Si interstitial near the SiO₂/Si₃N₄ interface, 2.3 Å into the amorphous Si3N4 from interface 1, bonded to 2 N at charge +2, bonded to 1 N + 3 Si at charge -2 by r2SCAN (remark: one site in one model; its rebonding leaves an atom further out short of a bond; the same calculation in HSE06 missed its lab check) => ε(+1/0) − E_VBM, a-Si₃N₄ 2.02 eV